Computed values

| Crystal | Space group | Method | E_hull [meV/atom] | Cohesive energy E_c [eV/atom] | ρ [g/cm3] | SOC-corrected formation energy [eV/atom] |
|---|---|---|---|---|---|---|
| Ca4SnTe5 | I4/mmm | r²SCAN+rVV10 | 9 | 4.07 | 4.75 | -1.578 |